Calculated properties

Al substituting for Ta in a stack of amorphous HfO2 sandwiched between TaN(001) electrodes, at interface 1, in the electrode monolayer next to the oxide, with 5 N–defect and 1 O–defect bonds, 8.0×10¹³ cm⁻²
functional: LAK
remark: one site in one model
QTAIM atomic charge of Al: 2.51 e

gas-phase DEA pathway from SnCl3(NiPr2) to the fragment anion NiPr2⁻ and its neutral counterpart SnCl3
functional: B2GP-PLYP-D3(BJ)//ωB97X-D3(BJ)
remark: not checked against measurements
thermochemical reaction threshold ΔE(0 K): 1.87 eV

copper (Cu) [No. 225], interstitial O paired with Ru substituting for Cu, supercell size: 108 sites
functional: RPBE on rescaled r²SCAN geometries
remark: not checked against measurements; only an order of magnitude, with no vibrational entropy
log10 of the equilibrium association constant K = [XY]/([X][Y]) in dilute solution at 100 °C (pair and free-solute concentrations per host atom): 1.7
log10 of the equilibrium association constant K = [XY]/([X][Y]) in dilute solution at 400 °C (pair and free-solute concentrations per host atom): 1.6

O transfer from adsorbed cyclo[CH(O)CHCH2CH2CHCH] to the Ir(111) surface to form adsorbed chd, chd: 1,3-cyclohexadiene
functional: rev-vdW-DF2
remark: not checked against measurements
reaction energy for separately adsorbed reactants and products: -0.55 eV

first saddle point along the reaction coordinate for Si–O cleavage by OH⁻ in water (SiO2 modeled as a SiF3-OSi(OH)2F cluster), 3 further explicit waters, etchant at 1 mol/L, associative path; at this point: Si-O forms
functional: B3LYP-D4/C-PCM
remark: the vibrations don't confirm a saddle
Si(central)–O(leaving) bond length: 1.578 Å
imaginary frequency (absolute value): 23 1/cm
Si···O distance for the bond being formed: 2.743 Å
angle between the incoming and leaving groups at the reaction center: 82 °

clean, unfunctionalized surface of amorphous HfO2, reaction Hf(NMe2)4 → Hf(NMe2)3* + NMe2* (Hf(NMe2)4 = tetrakis(dimethylamido)hafnium), supercell area of 1.19 nm²
functional: r²SCAN+rVV10
remark: not checked against measurements; one patch of a glass that a learned potential made; other bonds change too
adsorbed-product state energy with respect to the isolated reactants (with annealing of the surface): -4.50 eV

N impurity replacing O at the 180° DW on (110) in the polar o-phase (Pca2_1) of Hf0.5Zr0.5O2, with the tetragonal pattern reversed and the polar layers in register, cations ordered in planes that alternate along c, charge -1, defect at (0.25, 0.75, 0.25) of the non-polar parent's cell, 3-fold O site, one defect per 74 Å² of wall, wall moving with oxygen crossing the cation plane
functional: LDA on r²SCAN+rVV10 geometries
remark: not checked against measurements; depends on the cell's width
domain-wall motion barrier without the defect, for the same wall area: 0.257 eV

dissociative ionization of gaseous CF3CH=CHF to CHFCHCF2⁺ + F + 2e⁻ by electron impact, parent molecule: (E)-1,3,3,3-tetrafluoropropene
functional: r²SCAN-D4//ωB97X-D3(BJ)
thermochemical reaction threshold ΔE(0 K): 12.35 eV

monoclinic zirconium oxide, H_i, overall spin moment 1 μB when the defect charge is 0, 0 μB when it is -1, metastable arrangement when it is -1
functional: HISS
remark: one charge is never the lowest (negative U)
configuration coordinate displacement ΔQ for the 0/-1 transition: 1.78 amu^½ Å
largest atomic displacement between the 0 and -1 charge states: 0.14 Å

amorphous InGaZnO_x (In/Ga/Zn molar ratio 4/1/1), In atom (bonded to 6 O at 2.16 to 2.32 Å), non-defective cell, melt-quench realization 4
functional: r2SCAN
remark: such values missed their lab check, which had only other elements; a learned potential made the glass
¹¹⁵In quadrupolar coupling constant C_Q: -171 MHz
η_Q: 0.36

MoBr4 on the (110) surface of molybdenum precovered with 5.3 bromine atoms per nm², A = 1.12 nm²
functional: r²SCAN+rVV10//rev-vdW-DF2
remark: the same calculation in rev-vdW-DF2 missed its lab check on clean surfaces; it may split as it lands; an adsorbed state may be short-lived
change in adsorption energy relative to the clean surface (positive = weaker binding): 2.79 eV

gaseous BH(AsH3), name: (arsine)hydridoboron
functional: r²SCAN-D4//ωB97X-D3(BJ)
remark: not checked against measurements
VDE of the anion after isomerisation: 1.00 eV

aqueous-phase Ge-H cleavage reaction between HF and the GeH(SiH3)(OH)-H cluster representing SiGe, extra explicit waters: 3, etchant: 1 M, mechanism: direct (no adduct), path: alternative to the lowest found
functional: ωB97M-V/SMD//B3LYP-D4
remark: this method missed its lab check; ωB97M-V's barriers for Ge and SiGe are far above those from measured etch rates
free energy of activation ΔG_act (25 °C, max. rise from reactants or any prior minimum): 128.9 kJ/mol

O-vacancy defect near the SiO2–4H-SiC(1-100) interface, z = 4.6 Å into a-SiO2 (z = 0 at interface 2), bonding neighbors: 2 Si
functional: r2SCAN
remark: one site in one model; not converged with the cell's size; the same calculation in HSE06 missed its lab check
effective U for charge state +1: 0.57 eV

Si(100)-(2×1):F with one F on each dimer atom, etch step (*Si)2(*SiF)Si• + PF5(g) → (*Si)2(*SiF)SiF + PF4(g) (the dangling bond taking F from PF5), cell area 1.18 nm²
functional: r²SCAN+rVV10
remark: not checked against measurements; includes a rearrangement after desorption; its electronic state is in doubt
energy of the desorbed gaseous product relative to its adsorbed state: -0.41 eV

a-InGaZnO4 (cooling rate 270 K/ps), O atom (bonded to 1 In and 2 Ga; 3.01 Å from the defect) at interstitial H (charge -1; as a hydroxyl; nearest metals Ga at 2.2 Å, Ga at 2.3 Å, Ga at 2.6 Å, Zn at 2.7 Å and Ga at 2.8 Å)
functional: r2SCAN
remark: not checked against measurements; a learned potential made the glass; metals trap two of the electrons, and in HSE06 such forms are almost never as stable as charge +1; includes a lasting rearrangement of the glass; without the cell's charged background, about 0.2 eV higher per unit of positive charge; with the core hole its sign may differ
O 1s binding energy shift in the initial-state approximation, relative to the O mean in the pristine film: 0.14 eV
initial-state O 1s core-level binding energy shift relative to the same atom in the defect-free structure: 0.12 eV